Computed values

1. H-terminated Si(110) (one H per surface Si atom), etch step (*Si)(*SiH)2SiF + HF(g) + NH3(g) → (*SiH)2SiF2 + *SiH + NH3(g) (HF breaking the Si-Si back bond, with NH3 as the proton's relay), 1.25 nm² cell: RPBE//r2SCAN+rVV10 (remark: r2SCAN+rVV10 missed its lab check on barriers; the saddle may be that of another motion) energy barrier from the adsorbed reactants to the transition state 1.60 eV, ΔETS vs. isolated reactants 1.07 eV, activation energy of the reverse reaction starting from the adsorbed products 1.70 eV, overall activation barrier including desorption (largest uphill energy difference from any state to a later one) 1.60 eV
2. α-cristobalite SiO2(101) slab with 4.9 single Si–OH groups per square nanometer of surface, reaction O-InMe2* + H → O-InMe* + CH4 (ligand's removal by a hydrogen atom; following O-H* + InMe3 → O-InMe2* + CH4; the grafted In is bonded to one O and one OH of the surface), 1.63 nm² cell: HSE06-D3(BJ)//r2SCAN+rVV10 with a ωB97M-V cluster correction (remark: not checked against measurements; a lower path may exist; an electron probably moves, or a bond changes, on adsorption; the surface has already gained unpaired spins) highest minimum-to-saddle barrier 0.20 eV